- rhombohedral RbNa₂Cu₃P₂ [R-3m]: r²SCAN electron density of states mass 0.33 m_e, effective density of conduction states at 300 K 4.7e+18 per cm³, distance to the next conduction band 1.13 eV, hole mass 0.50 m_e, hole density of states mass 0.93 m_e, effective density of valence states at 300 K 2.3e+19 per cm³
- cubic NiPtCuZn [F-43m]: r²SCAN permittivity at 633 nm (ε1) -4.9, permittivity at 633 nm (ε2) 22
- monoclinic Sr₂BiAuO₆ [C2/m]: r²SCAN elastic constant (C44) 66.7 GPa, elastic constant (C55) 17.5 GPa, elastic constant (C66) 18.7 GPa, elastic constant (C15) -1.1 GPa, elastic constant (C25) 6.1 GPa, elastic constant (C35) 28.7 GPa
- monoclinic Ca₄Ni₂Ga₃ [C2/m]: r²SCAN mean Bader charge (Ca) 1.24 e, mean Bader charge (Ni) -1.06 e, mean Bader charge (Ga) -0.94 e